DFT results

- GaN(000-1)-(2×2)-Ga_ad, clean surface, reaction AlCl3(g) → AlCl2* + Cl* (dissociative adsorption; AlCl2 goes to the N rest atom and Cl to the Ga adatom) at an adatom and the nearest rest atom (bare Ga and bare N), periodic surface cell, 1.05 nm²: r2SCAN+rVV10 (remark: not checked against measurements) precursor-state adsorption energy before reaction (negative = bound) -4.48 eV, overall reaction energy, from the separated reactants to the product -4.89 eV
- gaseous InCl2(NSi2H6)⁺, doublet, cation of: dichloro(disilylamido)indium: ωB97X-D3(BJ) (remark: the ion is at best metastable) In–Cl interatomic distance (central atom to ligand) 2.247 Å, In–N distance 2.161 Å, chlorine–indium–chlorine angle 143 degrees, bond angle ∠(Cl–In–N) 109 degrees
- O monovacancy near the interface of Al2O3-capped, As-terminated In0.5Ga0.5As(001), 2.8 Å into the amorphous Al2O3 from interface 1, the upper As-terminated (001) face of In0.5Ga0.5As against Al2O3, at a site bonded to 3 Al: TASK (remark: one site in one model; shallow levels aren't counted) q (E_VBM ≤ E_F ≤ E_CBM, In0.5Ga0.5As) 0.00 e
- dissociative electron attachment to gas-phase ScO(OH) yielding O⁻ and Sc(OH): r2SCAN-D4//ωB97X-D3(BJ) (remark: not checked against measurements) E_th (thermochemical, 0 K) 5.47 eV
- elemental rhodium (Fm-3m), diffusion of interstitial sulfur, exposed to S2 at 1 bar, extrapolated from infinite dilution, ignoring compound formation: r2SCAN + harmonic transition-state theory (remark: not checked against measurements; the small cell strains the saddle, raising its energy) log₁₀ of the permeability Φ (atoms m⁻¹ s⁻¹) at 100 °C -25.4, log₁₀ of the permeability Φ (atoms m⁻¹ s⁻¹) at 400 °C -6.4, log₁₀ of the permeability Φ (atoms m⁻¹ s⁻¹) at 800 °C 2.5
- gaseous IrH(PF3)4, name: hydridotetrakis(trifluorophosphine)iridium: ωB97M-V without VV10//ωB97X-D3(BJ) (remark: not checked against measurements) mean static electronic polarizability volume α′ 19.4 Å³
- the gas-phase dissociative electron attachment e⁻ + WO2H(OiPr) → WO2(OiPr)⁻ + H: PBE0-D3(BJ)//ωB97X-D3(BJ) (remark: not checked against measurements) E_th (thermochemical, 0 K) 1.47 eV
- one Ru atom on free-standing pristine monolayer 1H-WS2: r2SCAN+rVV10 (remark: this method missed its lab check) E_bind at the most favourable binding site, free-atom reference, positive when bound 2.53 eV, E_TS − E_free atom for penetration through the sheet 1.57 eV, adsorption energy at the most stable site relative to bulk Ru, negative if more stable than the bulk 4.14 eV, E_TS for penetration vs. bulk Ru 8.24 eV
- Cl-covered monoclinic HfO2(-111), 9.2 Cl atoms/nm², reaction Hf* + 4 Cl* + HBr(g) → Hf vacancy + HfCl3Br(g) + HCl(g) at a top Hf atom (originally bonded to 4 O and 3 Cl), 1.31 nm^2 surface supercell: ωB97M-V//r2SCAN+rVV10 (remark: r2SCAN+rVV10 missed its lab check on which materials etch; includes the strain of a crowded layer; may include a rearrangement of the surface) overall ΔE per removed atom 1.78 eV
- gaseous SiMe3⁻, singlet, anion of: trimethylsilyl radical: ωB97X-D3(BJ) Hirshfeld charge q(Si) -0.18 e, Hirshfeld partial charge on each Me ligand -0.27 e
- amorphous InGaZnO4 surface with OH at an areal density of 6.9 nm⁻², surface Ga atom (bonded to 5 O; 4.4 Å below the adsorbate-free surface's top heavy atom) beside reacted GaCl3 (split into Cl2Ga (on O) and Cl (on Zn)), coverage 0.86 × 10¹⁴ cm⁻²: r2SCAN on r2SCAN+rVV10 geometries (remark: one small patch, and a learned potential made the glass; the surface is metastable, as it has a lower form; other products may be lower) initial-state Bader charge of Ga (no core hole) 1.92 e, Ga Bader charge (core-hole state, incl. hole charge) 2.30 e
- amorphous In-Ga mixed oxide with a molar In-to-Ga ratio of 1:1, Ga atom (bonded to 5 O; 3.51 Å from the defect) at an O vacancy holding one H (charge -1; as H on metal; the missing O was bonded to 1 In and 2 Ga; nearest metals In at 1.5 Å, Ga at 1.7 Å, Ga at 2.7 Å, Ga at 3.5 Å and In at 3.7 Å): HSE06 on r2SCAN geometries (remark: such values missed their lab check; a learned potential made the glass; metals trap two of the electrons, and in HSE06 such forms are almost never as stable as charge +1; the sign means little, as η is near 1) C_Q(⁷¹Ga) -13.5 MHz